DFT results

| Formula | Symmetry | Theory | Remark | Formation enthalpy [eV per atom] |
|---|---|---|---|---|
| YCd4BiO4 | P4/mmm | GGA-PBE | - | -1.17 |
| orthorhombic Co3Mn3Ge2 | Amm2 | GGA-PBEsol | doubtful: it includes the strain energy of another functional's geometry | -0.09 |